First-principles data

Free holes in Bi₂Ge₃O₉ [No. 176] was studied in r2SCAN+SOC, where its Seebeck coefficient at 600 K (doping 1e+18 per cm³) equals 652 μV/K, its Seebeck coefficient at 600 K (doping 1e+19 per cm³) equals 454 μV/K, its Seebeck coefficient at 600 K (doping 1e+20 per cm³) equals 260 μV/K and its Seebeck coefficient at 600 K (doping 1e+21 per cm³) equals 96 μV/K.
Within HSE06+SOC, electrons in Ca2AsPO7 [Cm] is found to have a Seebeck coefficient at 600 K (doping 1e+18 per cm³) of -507 μV/K, a Seebeck coefficient at 600 K (doping 1e+19 per cm³) of -311 μV/K and a Seebeck coefficient at 600 K (doping 1e+20 per cm³) of -134 μV/K.
Electron carriers in Cs₂Hg₃S₄ [No. 72] was studied in HSE06+SOC, where its Seebeck coefficient at 600 K (doping 1e+18 per cm³) equals -433 μV/K, its Seebeck coefficient at 600 K (doping 1e+19 per cm³) equals -240 μV/K and its Seebeck coefficient at 600 K (doping 1e+20 per cm³) equals -87 μV/K.
Electron carriers in α-HfW₂O₈ was studied in HSE06+SOC, where its Seebeck coefficient at 600 K (doping 1e+18 per cm³) equals -761 μV/K, its Seebeck coefficient at 600 K (doping 1e+19 per cm³) equals -563 μV/K, its Seebeck coefficient at 600 K (doping 1e+20 per cm³) equals -364 μV/K and its Seebeck coefficient at 600 K (doping 1e+21 per cm³) equals -158 μV/K.
Holes in YBi2O4Br [P4/mmm] was studied in r2SCAN+SOC, where its Seebeck coefficient at 600 K (doping 1e+18 per cm³) equals 686 μV/K, its Seebeck coefficient at 600 K (doping 1e+19 per cm³) equals 488 μV/K, its Seebeck coefficient at 600 K (doping 1e+20 per cm³) equals 295 μV/K and its Seebeck coefficient at 600 K (doping 1e+21 per cm³) equals 132 μV/K.
Electrons in Rh2S3 [Pbcn] was studied in r2SCAN+SOC (remark: The undoped crystal's own electrons and holes change the coefficient by 10 μV/K or more up to 10¹⁹ per cm³ at 600 K and up to 10²⁰ at 900 K, and the second set's often at heavier doping and lower temperature too. Those values, of which some even have their sign reversed, hang on the gap, and on giving electrons and holes the same relaxation time. r2SCAN usually makes a gap too narrow. HSE06 gives these bands a gap of 1.15 eV), where its Seebeck coefficient at 600 K (doping 1e+18 per cm³) equals -77 μV/K, its Seebeck coefficient at 600 K (doping 1e+19 per cm³) equals -469 μV/K, its Seebeck coefficient at 600 K (doping 1e+20 per cm³) equals -333 μV/K and its Seebeck coefficient at 600 K (doping 1e+21 per cm³) equals -175 μV/K.
Holes in GaAl3Sb4 [P-43m] was studied in r2SCAN+SOC (remark: The undoped crystal's own electrons and holes change the coefficient by 10 μV/K or more up to 10¹⁸ per cm³ at 900 K, and the second set's often at heavier doping and lower temperature too. Those values hang on the gap, and on giving electrons and holes the same relaxation time. r2SCAN usually makes a gap too narrow. HSE06 gives these bands a gap of 0.90 eV), where its Seebeck coefficient at 600 K (doping 1e+18 per cm³) equals 517 μV/K, its Seebeck coefficient at 600 K (doping 1e+19 per cm³) equals 327 μV/K, its Seebeck coefficient at 600 K (doping 1e+20 per cm³) equals 153 μV/K and its Seebeck coefficient at 600 K (doping 1e+21 per cm³) equals 55 μV/K.
Within r2SCAN+SOC, free holes in defect chalcopyrite HgAl₂Te₄ is found to have a Seebeck coefficient at 600 K (doping 1e+18 per cm³) of 582 μV/K, a Seebeck coefficient at 600 K (doping 1e+19 per cm³) of 389 μV/K, a Seebeck coefficient at 600 K (doping 1e+20 per cm³) of 222 μV/K and a Seebeck coefficient at 600 K (doping 1e+21 per cm³) of 93 μV/K.